Simulation summary

We ran r2SCAN on an O atom (bonded to 2 In and 2 Ga; 3.41 Å from the defect) at an O vacancy (charge +2; the missing O was bonded to 1 In, 1 Ga and 2 Zn; nearest metals Ga at 1.9 Å, In at 2.1 Å, Zn at 2.5 Å, Zn at 2.5 Å and In at 3.7 Å) in amorphous InGaZnO4 (cooled at 3 K/ps) (remark: such values missed their lab check; a learned potential made the glass) and found that its quadrupole coupling C_Q of ¹⁷O is -2.31 MHz and its field-gradient asymmetry η is 0.27.